hexagonal La2O3 (P-3m1), Al on La's site next to Zr on La's site, in its lowest form at each charge
functional: r2SCAN
remark: not checked against measurements
lowest eigenvalue of the elastic dipole tensor in charge state +1, with the Fermi level at the VBM (positive for lattice expansion): -23.0 eV
intermediate principal double-force moment of the defect (elastic dipole, positive = expansive), charge +1, Fermi level at the top of the valence band: -18.1 eV
maximum eigenvalue of the elastic dipole tensor P_ij for q = +1 and E_F = E_VBM (positive = expansive): 0.9 eV

Co replacing Sc at the Σ = 3 (112)[11̄0] symmetrical tilt grain boundary in Cu3Au-type Al₃Sc, segregant areal density 1.22 nm^-2
functional: r2SCAN
remark: the functionals differ on the solute's moment
magnetic moment of the Co impurity: 0.45 Bohr magnetons